Calculated properties

| formula | space group | case | functional | remark | result |
|---|---|---|---|---|---|
| tetragonal Sr5Au2O8 | I4/mmm, #139 | Au-197 Mossbauer data | r2SCAN | - | Mössbauer quadrupole splitting of gold 1.93 mm/s; electric field gradient (EFG) V_zz at gold nuclei 18.2 ×10²¹ V/m²; asymmetry parameter of the electric field gradient at Au 0.00 |
| rhombohedral Ba2SeS | R-3m, #166 | chlorine substituting for sulfur (ClS), at the allowed chemical potentials that minimize its formation energy | r2SCAN+rVV10 with HSE06 band edges | further charges may be stable | charge-state +1 formation energy (E_F at the VB maximum) -2.77 eV; charge-state 0 formation energy (E_F at the VB maximum) 0.10 eV |
| BS2 | P21/c | - | r2SCAN+rVV10 and r2SCAN | - | m_pol (holes) 3.3 mₑ |
| hexagonal Mg2Ir3Zn | P63/mmc, #194 | Ir-193 Mossbauer data | r2SCAN | - | Mössbauer quadrupole splitting of iridium -4.36 mm/s; electric field gradient (EFG) V_zz at iridium nuclei -28.2 ×10²¹ V/m²; asymmetry parameter of the electric field gradient at Ir 0.15 |
| tetragonal LaAu3Si | I4mm, #107 | - | r2SCAN | - | electric field gradient (EFG) V_zz at silicon nuclei 0.52 ×10²¹ V/m² |
| triclinic sodium disulfate | P-1, #2 | for T = 300 K | r2SCAN | - | heat-capacity-weighted phonon–phonon linewidth in per cent of frequency 6.0 |
| orthorhombic ZnPdPt2O6 | Cmmm, #65 | n-type carriers | HSE06 with spin–orbit coupling | - | thermopower at room temperature for a doping level of 1e+18 cm⁻³ -648 μV K⁻¹; thermopower at room temperature for a doping level of 1e+19 cm⁻³ -450 μV K⁻¹; thermopower at room temperature for a doping level of 1e+20 cm⁻³ -258 μV K⁻¹; thermopower at room temperature for a doping level of 1e+21 cm⁻³ -113 μV K⁻¹ |
| rhombohedral HgIrF6 | R-3, #148 | - | r2SCAN | - | size of the spin moment per iridium atom with spin-orbit interaction included 0.04 μB |
| C14 HfAl2 | - | n-type carriers | HSE06 with spin–orbit coupling | - | thermopower at room temperature for a doping level of 1e+20 cm⁻³ -15 μV K⁻¹ |
| tetragonal SrMg3SiN4 | I41/a, #88 | europium substituting for strontium (EuSr), at the allowed chemical potentials that minimize its formation energy | r2SCAN with HSE06 band edges | - | charge-state 0 formation energy (E_F at the VB maximum) 0.04 eV |
| Y3OsO7 | C2221 | 189Os Mössbauer spectrum | r2SCAN | - | electric quadrupole interaction parameter eQV_zz for osmium 15.57 mm/s; electric field gradient (EFG) V_zz at osmium nuclei 21.9 ×10²¹ V/m²; asymmetry parameter of the electric field gradient at Os 0.52 |
| CaSn2O5 | Cmcm | holes | r2SCAN with spin–orbit coupling | - | maximum PF/τ at 600 K 23 ×10¹⁰ W/(m K² s); maximum PF/τ at 900 K 24 ×10¹⁰ W/(m K² s) |